DFT results

Sr2ZrSnO6 (P4/mmm)
functional: DFT-PBE
elastic modulus C33: 297.9 GPa
elastic modulus C44: 76.40 GPa
Poisson's ratio νH in the Hill approximation: 0.251
speed of sound (longitudinal, polycrystalline): 6.876 km/s
shear sound speed (polycrystalline): 3.964 km/s
Debye temperature ΘD from the average sound velocity: 540.8 K

BaSrHf2O6 (P4/mmm), pressurized to 3 GPa
functional: DFT (r2SCAN)
a: 4.112 Å
lattice constant c: 8.223 Å
mass per unit volume: 8.096 g cm⁻³
average nearest-neighbor distance: 2.217 Å
distance from hafnium to the closest atom in its first coordination shell: 2.029 Å
distance from hafnium to the furthest atom in its first coordination sphere: 2.082 Å

AgGaSSe (Cc)
functional: PET-OMat-S (machine-learned potential)
volume: 23.8 Å^3/atom

ordered Hf0.5Zr0.5O2 (Cmmm)
functional: DFT-PBEsol
energy difference ΔE with respect to the P21 phase: 69.35 meV/atom

In3B3N4P2 (P3m1)
functional: DFT (LDA)
electronic density of states near the Fermi level (within about 0.4 eV): 0.286 states/eV per atom

ZrVS4 (Pc), no spin
functional: B3LYP
remark: doubtful: it includes the strain energy of another functional's geometry
energy difference E − EFM (reference initialized as FM): 884.2 meV per V atom

CdSn5O6 (Cm)
functional: DFT-PBE
volume: 18.4 Å^3/atom

SrRuO3 (Imma), +3% (001) biaxial strain, out-of-plane dimension fixed
functional: CHGNet 0.3.0 (machine-learned potential)
strain energy per atom: 21.72 meV/atom
average in-plane stress (tensile positive): 9.088 GPa